{"compound": "bond-breaking step HCHO* → HCO* + hydrogen adatom on rhodium (111) with a preadsorbed PF3 density of 3.0 nm⁻²", "system": "cell cross-section 1.01 nm^2", "method": "rev-vdW-DF2", "remark": "not checked against measurements", "reaction energy with each species adsorbed separately [eV]": -0.50}
{"compound": "the reaction SiH3Cl* → SiH3* + Cl* on Ni/Si-terminated NiSi(111) precovered with 1.9 acac per nm²", "system": "1.54 nm² cell, acac: acetylacetonate", "method": "rev-vdW-DF2", "remark": "not checked against measurements", "reaction energy with each species adsorbed separately [eV]": -1.09}
{"compound": "the reaction CHOH* → CH* + OH* on Al/Cu-terminated η2-CuAl(001) (axes b < c < a)", "method": "r2SCAN+rVV10//rev-vdW-DF2", "remark": "not checked against measurements", "reaction energy with each species adsorbed separately [eV]": -1.64}
{"compound": "Si0.5Ge0.5(100), with OH on each dimer's Si and H on its Ge, on alternate sides of the row", "system": "etch step (*GeH)(*Si)2Si(OH) + HBr(g) → (*Si)2SiBr(OH) + *GeH2 (HBr breaking the Si-Ge dimer bond), at a site where one Si atom starts bonded to O at 1.66, Si at 2.35, Si at 2.37, Ge at 2.47 Å, 1.22 nm² cell", "method": "rev-vdW-DF2//r2SCAN+rVV10", "remark": "not checked against measurements; one random arrangement of the alloy", "ΔE from the separated reactants to the product [eV]": -0.97}
{"compound": "bare Al(111) facet", "system": "reaction OH* → O* + H* (ligand's decomposition on a metal; following H2O → OH* + H), periodic surface cell, 1.10 nm²", "method": "RPBE//r2SCAN+rVV10", "remark": "not checked against measurements", "reaction energy [eV]": -0.37, "reaction energy for forming the product at the most favorable site found [eV]": -0.72}
{"compound": "the reaction CHCCHCC* → CHCC* + CHC* on Al-terminated NiAl(100)", "method": "r2SCAN+rVV10//rev-vdW-DF2", "remark": "not checked against measurements", "reaction energy with each species adsorbed separately [eV]": -0.12}
{"compound": "the reaction MoOCl4* + SiCl3* → MoOCl3* + SiCl4* on Mo/Si-terminated tetragonal MoSi2(110)", "method": "RPBE//rev-vdW-DF2", "remark": "this method puts whole depositions too far uphill", "reaction energy with each species adsorbed separately [eV]": -0.20}
{"compound": "(101) face of α-cristobalite (SiO2) bearing 4.9 single silanols (≡Si–OH) per square nanometre", "system": "reaction O-H* + O-AlMe2* → (O)2AlMe* + CH4 (later ligand exchange; following O-H* + AlMe3 → O-AlMe2* + CH4; the grafted Al is bonded to one O and one OH of the surface), slab area 1.63 nm² per cell", "method": "rev-vdW-DF2//r2SCAN+rVV10", "remark": "not checked against measurements", "E(separated products) − E(initial state) [eV]": -0.73, "reaction energy, separated-product limit, at the best site found [eV]": -0.87, "reaction energy to the bound products, pre-desorption [eV]": -0.88, "desorption energy of the gas-phase product [eV]": 0.16}